Computed values

zinc-blende GaAs (#216), Ta atom occupying a Ga lattice site (TaGa), charge +1, spin 1/2, about D2d symmetry, nucleus: As with 4 Ga at 2.45 to 2.46 Å, 4.73 Å from the atom with the most spin, mean of 4 alike by HSE06 => quadrupole coupling eQVzz/h of ⁷⁵As -4.48 MHz, field-gradient asymmetry η 0.65, net spin on the atom (in its Voronoi cell) 0.004 electrons, net p spin on the atom (in its PAW sphere) 0.001 electrons